Computed values

[LDA] ZnSe in No. 166: m_h* (harmonic average over directions) = 0.344 m0 [measured: ZnSe (phase not stated): hole mass = 0.6 m_e (300 K, zincblende and wurtzite not distinguished)]
[LDA] RbUAuSe3 in Cmcm: N(E) within ~0.4 eV of E_F = 1.100 states/eV per atom, spin polarization ratio near the Fermi energy = 98.45 %, largest on-site spin moment = 1.903 μ_B
[r²SCAN] Zr2PtGa3 in No. 194, neutral gallium vacancy, 36-atom cell: mean outward NN displacement Δr around the defect = -0.052 angstrom, largest displacement of a host atom = 0.197 angstrom
[HSE06] HfZr2Ti2N5 in No. 71, (0 1 0)-oriented surface, 8.9 Å film: vacuum work function = 2.2 eV
[DD-r2SCANH] CdHg4Zn3Te8 in Cmm2, neutral Zn-on-Hg antisite (site 1 of 3), 32-atom cell: computed max. energy gap near E_F = 0.948 eV, computed energy gap between occupied and unoccupied states = 0.948 eV
[DD-r2SCANH] CdSiP2 in No. 122, platinum at the cadmium position, 1 in 10: computed max. energy gap near E_F = 1.147 eV, computed energy gap between occupied and unoccupied states = 1.147 eV [measured: undoped CdSiP2 (chalcopyrite, I-42d): band gap = 2.21 eV]
[HSE06+D3(BJ)] TaW3S2Se6 in P-6m2, Sb substituting for Se (site 1 of 3), 1 in 18: N(E) within ~0.4 eV of E_F = 0.132 states/eV per atom
[GGA-PBEsol] YPt2Al3 in No. 164, neutral yttrium on the platinum site, 54-atom cell: N(E) within ~0.4 eV of E_F = 0.375 states/eV per atom
[GGA-PBEsol] CoPdNi2 in No. 187, (11-20)-oriented surface, 5.1 Å film: magnetic moment = 0.9 Bohr magnetons per atom
[r²SCAN] ThCo2P2 in No. 129: a-axis lattice constant = 4.029 angstrom, unit-cell parameter c = 9.040 angstrom
[HSE06] CdZn5S3Se3 in No. 146, neutral sulfur vacancy (site 2 of 3), 24-atom cell, from the pure elements: E_f = 3.9 eV
[r²SCAN] Ca2Cu2AsSb in No. 187, (11-20)-oriented surface, 8.6 Å film: ionization energy = 4.0 eV
[r²SCAN] Ta2Si in No. 140, molybdenum at the silicon position, 1 in 8: substitution energy E_sub = 3.2 eV
[HSE06] Ba2RuAlO6 in Fm-3m (remark: not the ground state): computed band gap = 1.9 eV
[r²SCAN] Ca2MnO4 in Pbam, (010) surface, 9.2 Å film: magnetic moment = 0.4 Bohr magnetons per atom
[SCAN+rVV10] Ti5In4, (110) film, about 7 Å thick, with Sn for the outermost In: vacuum work function = 4.4 eV
[PET-OMat-S (machine-learned potential)] Ni2CuAl4 in No. 38 (remark: doubtful: the cell is unstable against strain in DFT): incompressibility = 124 GPa
[LDA] Y3PtZn3Si2 in P-62m, (10-10) surface, 17.6 Å film (remark: doubtful: it includes the strain energy of another functional's geometry): surface energy γ = 1.6 J/m^2
[GGA-PBEsol] Zr3Co2Au in No. 123: volume = 17 Å3/atom
[HSEsol] V2Pd in No. 69: N(E) within ~0.4 eV of E_F = 1.028 states/eV per atom
[LDA] HfTi2SiO8 in No. 44: CBM effective mass = 1.57 m0
[r²SCAN] LuBiO3 in Pnma: formation energy from the elements = -2.5 eV per atom
[HSE06] Fe2TlSe2 in No. 139, (1 0 0)-oriented surface, 3.6 Å film: magnetic moment = 1.4 Bohr magnetons per atom
[rVV10] AlB2N2P in P3m1, Si substituting for N (site 2 of 4), 6.25% Si: N(E) within ~0.4 eV of E_F = 0.098 states/eV per atom
[LDA] Ga4Al2P3As3 in P-4m2, Sn substituting for Ga (site 1 of 2), 1 in 16: computed max. energy gap near E_F = 0.893 eV, computed energy gap between occupied and unoccupied states = 0.000 eV
[MACE-MPA-0 (machine-learned potential)] Si in No. 206, neutral lattice vacancy, 32-atom cell, from the pure elements: E_f = 1.8 eV [measured: Si (Fd-3m): vacancy formation energy = 3.6 eV (EPR)]
[HSE06] HfZrV4 in No. 216, neutral vanadium vacancy, 24-atom cell, from the pure elements (remark: doubtful: it includes the strain energy of another functional's geometry): E_f = 1.7 eV
[r2SCAN+D3(BJ)] Mg6CdZnS8 in P4/mmm, Bi substituting for S (next to 6 Mg), 1 in 16: substitution energy E_sub = 5.3 eV
[HSE06] FePt5Zn4 in No. 123, (1 1 0)-oriented surface, 7.9 Å film: N(E) within ~0.2 eV of E_F = 0.220 states/eV per atom, spin polarization ratio near the Fermi energy = -4.46 %, largest on-site spin moment = 3.542 μ_B
[PBEsol+DMFT] Co2Pt4Ni3 in No. 12: largest paramagnetic-state d-shell local moment at long times = 1.369 μ_B, largest instantaneous d-electron local moment = 1.821 μ_B, quasiparticle mass renormalisation = 2.458
[PET-MAD-S 1.6 (machine-learned potential)] Fr4NaLi3Te4 in No. 121: G_Hill = 5.99 GPa, Young's modulus (Voigt–Reuss–Hill average) = 15.64 GPa, maximum phonon frequency at Γ (simulation cell) = 282.4 cm^-1, mixing energy relative to FrNaTe and FrLiTe in the P4/nmm structure = 7.556 meV/atom, Poisson's ratio ν_H in the Hill approximation = 0.305, longitudinal sound velocity v_l (polycrystalline) = 2.006 km/s
[HISS] Mg3Y3Cu2Ga in P-62m, (10-10) surface, 12.9 Å film: computed band gap = 0.0 eV